Q: What does r²SCAN give for orthorhombic strontium palladium oxide (SrPd3O6) (Cmmm, orthorhombic)?
A: The shear modulus is 64 GPa and the Young's modulus is 170 GPa.

Task: estimate the r²SCAN result for hexagonal iron tungsten nitride (FeWN2) (P63/mmc, hexagonal).
Answer: shear modulus 104 GPa and Young's modulus 279 GPa

Task: estimate the r²SCAN result for triclinic lithium cadmium tin sulfide (Li18Cd11Sn10S38) (P1, triclinic).
Answer: shear modulus 15 GPa and Young's modulus 40 GPa

Task: estimate the r²SCAN result for hexagonal yttrium platinum arsenide (YPtAs) (P-6m2, hexagonal).
Answer: shear modulus 39 GPa and Young's modulus 106 GPa

Task: estimate the GGA-PBEsol result for hexagonal intermetallic CaPt2Al (P63/mmc, hexagonal).
Answer: shear modulus 42 GPa and Young's modulus 108 GPa

Task: estimate the r²SCAN result for tetragonal intermetallic Na3Mg2Nb9Ru2 (P4/mmm, tetragonal).
Answer: shear modulus 19 GPa and Young's modulus 50 GPa

Q: What does r²SCAN give for Rh2TlAs2 (P4/nmm)?
A: The shear modulus is 12 GPa and the Young's modulus is 34 GPa.

Q: What does r2SCAN+rVV10 give for monoclinic CsAc3SbAsTe2 (P2/m, monoclinic)?
A: The shear modulus is 22 GPa and the Young's modulus is 56 GPa.

Task: estimate the r²SCAN result for CdGa4O7 (C2/c).
Answer: shear modulus 38 GPa and Young's modulus 105 GPa

Q: What does r²SCAN give for tetragonal intermetallic Mn3Rh2Ir2 (I4/mmm, tetragonal)?
A: The shear modulus is 132 GPa and the Young's modulus is 327 GPa.

Task: estimate the r²SCAN result for LaSn (Pnma).
Answer: shear modulus 36 GPa and Young's modulus 89 GPa

Q: What does r²SCAN give for Pd3S (Cmcm)?
A: The shear modulus is 42 GPa and the Young's modulus is 114 GPa.

Task: estimate the r2SCAN+rVV10 result for monoclinic Cs2SiSe3 (C2/m, monoclinic).
Answer: shear modulus 7 GPa and Young's modulus 19 GPa

Q: What does r2SCAN+rVV10 give for monoclinic Hg2(S2)(SO4) (P21/m, monoclinic)?
A: The shear modulus is 20 GPa and the Young's modulus is 54 GPa.

Task: estimate the r²SCAN result for Be2Al3As3Te2 (Imm2).
Answer: shear modulus 43 GPa and Young's modulus 106 GPa

Q: What does r2SCAN+rVV10 give for rhombohedral gallium hafnium selenide (GaHfSe3) (R-3, rhombohedral)?
A: The shear modulus is 21 GPa and the Young's modulus is 52 GPa.